Compound; System; Theory; Remark; Result
LaAlO3 (amorphous); reaction Al-O + CH3OH → Al-OCH3 + H-O of one molecule with one Al-O bond, at one 1.72 Å bond picked as typical, with the attacked Al bonded to 4 O, and the leaving O to 1 Al and 2 La at angles of 127° and 127° to the bond, in the product; r2SCAN+rVV10; "a learned potential made the glass; other bonds change too; the molecule splits at another bond first; the attacked bond doesn't fully break"; "distance between the attacked Al and the leaving O 1.90 Å; Al(attacked)–O(molecule) distance 1.89 Å; O–H distance (O from the molecule, H the transferred atom) 2.30 Å; separation between the departing oxygen and the hydrogen being transferred 0.97 Å"
Al2SiO5 (amorphous); reaction Al-O + NH3 → Al-NH2 + H-O of one molecule with one Al-O bond, at one 1.72 Å bond picked for a low transition state and for a low product, with the attacked Al bonded to 4 O, and the leaving O to 2 Al at an angle of 169° to the bond, with the molecule beside it, before it reacts; r2SCAN+rVV10; "a learned potential made the glass; other bonds change too"; "distance between the attacked Al and the leaving O 1.74 Å; Al(attacked)–N(molecule) distance 3.35 Å; N–H distance (N from the molecule, H the transferred atom) 1.03 Å; separation between the departing oxygen and the hydrogen being transferred 2.45 Å"